Simulation summary

According to r2SCAN+rVV10, the etch step (*O)3SiF + HF(g) + H2O(g) → (*O)2SiF2 + *OH + H2O(g) (HF breaking the Si-O back bond, with H2O as the proton's relay) on α-cristobalite SiO2 (101) slab, NH2 coverage 4.9 nm⁻² (lateral cell size: 1.63 nm²) (remark: the surface is metastable, as it has a lower form) has a change in the cell's outward dipole (after the step, with any gaseous product gone, from the surface before the step) of -0.18 e Å.
According to r2SCAN+rVV10, the reaction AlMe2* → AlMe* + Me* (further dissociation; following AlMe3 → AlMe2* + Me*; the grafted Al is bonded to two Si of the surface) on bare Si(100) surface, p(2×2) buckled-dimer reconstruction (computational cell spanning 1.18 nm^2) has a change in the cell's outward dipole (at the transition state, from the surface before the step) of 0.46 e Å, a Hirshfeld charge of the reacting Al atom (at the transition state) of 0.46 e, a Hirshfeld charge of the reacting C atom (at the transition state) of -0.21 e and a change in the cell's outward dipole (with the products adsorbed, from the surface before the step) of 0.32 e Å.